Calculated properties

crystal  symmetry  method  formation energy per atom [eV atom⁻¹]
Ni6TiAs  P4/mmm  MACE-MPA-0 (machine-learned potential)  -0.32